{"compound": "hafnon (HfSiO₄)", "system": "F replacing O adjacent to Al replacing Si, charge +1, spin 1/2, about C1 symmetry, nucleus: O with 1 Si at 1.63 Å and 2 Hf at 2.11 to 2.31 Å, 2.76 Å from the atom with the most spin", "method": "hybrid DFT (HSE06)", "Fermi contact hyperfine coupling a_iso of ¹⁷O [MHz]": -5.02, "uniaxial hyperfine constant b of the oxygen-17 nucleus (A∥ = a + 2b) [MHz]": -6.41, "nuclear quadrupole coupling constant of ¹⁷O [MHz]": 3.03, "asymmetry parameter η": 0.80, "Voronoi atomic spin population ρ [electrons]": 0.034, "site-projected net spin of s character (PAW sphere) [electrons]": 0.001}
{"compound": "H_i near the HfO₂/GaN(0001) interface", "system": "2.4 Å into the GaN from interface 2, the N face, (000-1), of GaN against HfO2, bonded to 1 N at charge +1, bonded to 3 Ga at charge -1, Fermi level at the VBM of GaN, against H2 molecules", "method": "DFT (r2SCAN)", "remark": "one site in one model; its depth differs with its charge; not checked against measurements", "formation energy of the +1 charge state [eV]": -2.04}
{"compound": "a Ge dangling bond (backed by two Si and one Ge) with N in place of the Ge near the interface of SiO2 on relaxed Si0.5Ge0.5(001)", "system": "1.4 Å into the Si0.5Ge0.5 from interface 1", "method": "hybrid DFT (HSE06)", "remark": "one site in one model", "total spin magnetisation in charge state +2 [μB]": 0.00, "d(N–Si), shortest bond of the N atom, q = +2 [Å]": 1.695, "IAO-based partial atomic charge on N at total charge +2 [e]": -1.00}
{"compound": "Ru(EtCp)2 + clean Al(111) adsorption system", "system": "adsorbed without dissociation, 0.91/nm²", "method": "r2SCAN+rVV10", "remark": "some Bader basins are ill defined", "adsorbate net charge from Bader analysis [e]": -0.09}
{"compound": "I atom adsorbed on the mixed Al/Ir-terminated IrAl(110) surface with 4.9 I/nm² preadsorbed", "system": "lateral cell area: 1.02 nm²", "method": "optB88-vdW//rev-vdW-DF2", "remark": "the same calculation in rev-vdW-DF2 missed its lab check on clean surfaces", "adsorption energy, with more negative values meaning stronger binding [eV]": -2.37, "coverage-induced change in adsorption energy from the clean surface (positive if weaker) [eV]": 0.47}
{"compound": "zinc-blende GaP", "system": "Ge replacing P, M_tot = 1 μ_B at q = 0, M_tot = 0 μ_B at q = -1", "method": "DD-r2SCAN", "remark": "from an extrapolated curve; such values missed their lab check", "Franck–Condon relaxation energy in charge state 0 after a vertical transition from charge state -1 [eV]": 0.12, "Huang–Rhys factor for lattice relaxation after the charge-state change -1 → 0, evaluated in charge state 0": 5.9}
{"compound": "α-quartz SiO₂", "space_group": "P3₂21, no. 154", "system": "H in an interstitial position adjacent to P replacing Si, total spin moment of 1 μB in the -1 charge state and 0 μB in the -2 charge state, with a metastable structure in the -2 charge state", "method": "hybrid DFT (HSE06)", "remark": "one charge is never the lowest (negative U); a lower electronic state was found; the pair isn't bound at some charges; one vibration describes it poorly; such values missed their lab check", "Huang–Rhys factor for lattice relaxation after the charge-state change -2 → -1, evaluated in charge state -1": 61, "1D effective phonon energy ħΩ, charge -1, -1/-2 CCD [meV]": 37, "Huang–Rhys factor for lattice relaxation after the charge-state change -1 → -2, evaluated in charge state -2": 85, "1D effective phonon energy ħΩ, charge -2, -1/-2 CCD [meV]": 22, "free-to-bound emission linewidth at 0 K (hole capture in charge state -2) [eV]": 0.61}
{"compound": "antipolar orthorhombic Pbca HfO₂ with a neodymium cation fraction of 6.25% and a compensating oxygen-vacancy concentration of 1.56% of O sites", "system": "-2% biaxial strain relative to the polar phase's (001) plane, lowest-energy orientation for this phase, one Hf₃₀Nd₂O₆₃ SQS cell", "method": "DFT-LDA", "remark": "not checked against measurements", "smallest pseudocubic lattice constant [Å]": 4.900, "middle pseudocubic lattice parameter [Å]": 5.102, "longest edge of the pseudocubic cell [Å]": 5.210}
{"compound": "one adsorbed chromium atom at a step with a triangular microfacet (B type) on the (111) surface of silver", "method": "r2SCAN+rVV10", "remark": "this method missed its lab check on metal adatoms", "E_ads(step foot) relative to the gas-phase atom (negative = exothermic) [eV]": -2.537}
{"compound": "atomic I adsorbed on Pt(111)", "method": "r2SCAN+rVV10//rev-vdW-DF2", "remark": "the same calculation in rev-vdW-DF2 missed its lab check on binding energies", "free energy of adsorption with harmonic vibrational contributions at 200 °C and 10 Pa [eV]": -2.23, "free energy of adsorption with harmonic vibrational contributions at 300 °C and 10 Pa [eV]": -2.02, "free energy of adsorption with harmonic vibrational contributions at 400 °C and 10 Pa [eV]": -1.81}
{"compound": "A-La₂O₃", "system": "Zn replacing La, charge +1, spin 1, about Cs symmetry, nucleus: La with 7 O at 2.34 to 2.80 Å, 2.76 Å from the atom with the most spin, mean of 2 alike", "method": "r2SCAN on HSE06 geometries", "remark": "a lower, rearranged state exists", "Voronoi atomic spin population ρ [electrons]": -0.005}
{"compound": "amorphous indium gallium zinc oxide with an atomic ratio of In:Ga:Zn = 2:1:1", "system": "O atom (bonded to 2 In, 1 Ga and 1 Zn; 2.78 Å from the defect) at an O vacancy (charge +2; the missing O was bonded to 1 In and 2 Ga; nearest metals Ga at 1.7 Å, Ga at 2.2 Å, In at 2.3 Å, Zn at 3.1 Å and In at 3.3 Å)", "method": "DFT (r2SCAN)", "remark": "such values missed their lab check; a learned potential made the glass; includes a lasting rearrangement of the glass", "¹⁷O quadrupolar coupling constant C_Q [MHz]": 2.23, "electric field gradient asymmetry parameter": 0.42}